Computed values

When a free-standing (001) film of 6 cation layers cut from polar orthorhombic (Pca21) ZrO2 (polar axis c, at +3% biaxial strain, with 1 × (OH⁻ added on the positive face and H⁺ added on the negative face) per 28 Å² cell) is calculated with PBEsol on r2SCAN+rVV10 geometries (remark: not checked against measurements), the energy of the equally strained parent crystal relative to the unstrained bulk monoclinic (P21/c) phase is 138.3 meV per cation.

When a free-standing (112) film of 8 cation layers cut from tetragonal (P42/nmc) HfO2 (indexed on a 3.6 × 3.6 × 5.2 Å cell, at -1.5% biaxial strain, bare) is calculated with r2SCAN on r2SCAN+rVV10 geometries (remark: not checked against measurements), the energy of the equally strained parent crystal relative to the unstrained bulk monoclinic (P21/c) phase is 167.3 meV per cation.

We ran PBEsol on r2SCAN+rVV10 geometries on a free-standing Hf$_{0.5}$Zr$_{0.5}$O$_2$ slab (parent phase: polar orthorhombic Pca21, orientation: (001), cation layers: 6) (polar axis c, Hf and Zr in alternate planes, at +3% biaxial strain, with 1 × (OH⁻ added on the positive face and H⁺ added on the negative face) per 28 Å² cell) (remark: not checked against measurements) and found that its energy of the equally strained parent crystal relative to the unstrained bulk monoclinic (P21/c) phase is 138.8 meV per cation.